Simulation summary

We ran rev-vdW-DF2 on the elementary step MoCl₅* + SiI₃* → MoCl₄* + SiClI₃* on Si-terminated Mo₅Si₃(110) (remark: the saddle has no imaginary mode on a rigid slab; further bonds break past the saddle) and found that its transition-state Mo–Cl bond length for the bond being broken is 2.48 Å, its transition-state Cl–Si distance for the bond being formed is 3.20 Å, its net adsorbate charge at the transition state from Bader analysis is -1.90 e and its E_ZPE(TS) − E_ZPE(IS) is 0.01 eV.

We ran rev-vdW-DF2 on the reaction MoO2Cl2* + Al* → MoO2Cl* + AlCl* on Mo(110) precovered with 14.3 Al per nm² (1.12 nm² cell) (remark: the barrier may be too low, as DFT didn't follow the whole path) and found that its transition-state Mo–Cl bond length for the bond being broken is 2.36 Å, its transition-state Cl–Al distance for the bond being formed is 3.40 Å, its ν‡ (magnitude of the imaginary frequency, fixed slab) is 51 cm^-1, its net adsorbate charge at the transition state from Bader analysis is -3.26 e and its E_ZPE(TS) − E_ZPE(IS) is -0.01 eV.